Simulation summary

Compound	Symmetry	Method	Remark	Result
HfS₂/SbI₃ vdW heterojunction	-	r2SCAN+rVV10 with HSE06 band edges	this method failed a lab check: barrier for holes	barrier height for holes going from SbI₃ to HfS₂ 0.414 eV
Co₃MnGe₂	P3̄m1, trigonal	DFT-r2SCAN	-	V/N 11.7 Å^3/atom
Ca₂Ge(001) (Pnma)/TaON(100) (P2₁/c)	-	r2SCAN+rVV10 with HSE06 band edges	-	barrier height for holes going from Ca₂Ge to TaON 2.69 eV; barrier height for electrons going from TaON to Ca₂Ge 0.308 eV
Ga₀.₅In₀.₅P/In₀.₅Al₀.₃₇₅Ga₀.₁₂₅As₀.₈₁₂₅P₀.₁₈₇₅ heterojunction on a (001) GaAs substrate	-	HSE06 + spin-orbit coupling	-	barrier height for electrons going from Ga0.5In0.5P to In0.5Al0.375Ga0.125As0.8125P0.1875 -0.104 eV; barrier height for holes going from Ga0.5In0.5P to In0.5Al0.375Ga0.125As0.8125P0.1875 -0.347 eV; calculated energy gap of Ga0.5In0.5P 1.94 eV; calculated energy gap of In₀.₅Al₀.₃₇₅Ga₀.₁₂₅As₀.₈₁₂₅P₀.₁₈₇₅ 1.49 eV